crystal, symmetry, functional, remark, energy of mixing from Ga3SbAs2 and Al3SbAs2 in the P3m1 structure [meV/atom]
Ga2AlSbAs2, "P3m1, no. 156", optB88-vdW, doubtful: it includes the strain energy of another functional's geometry, -3.223